oxygen vacancy near the a-SiO2/a-InGaZnO4 interface (model 2), z = 2.9 Å into a-SiO2 (z = 0 at interface 1), bonding neighbors: 2 Si by TASK (remark: one site in one model; includes a wider rearrangement of the stack; the carrier is trapped on other atoms nearby; not converged with the cell's size; the same calculation in HSE06 missed its lab check) => ε(+2/0) − E_VBM, a-InGaZnO4 1.49 eV
extra H atom at an interstitial site near the amorphous Al2O3/amorphous InGaZnO4 interface, 6.5 Å from interface 2 in a-InGaZnO4, bonded to 1 O for q = +1 and to 2 Zn for q = -1 by DFT-r2SCAN (remark: one site in one model; one charge is only metastable; the same calculation in HSE06 missed its lab check) => ε(+1/-1) − E_VBM, a-InGaZnO4 2.63 eV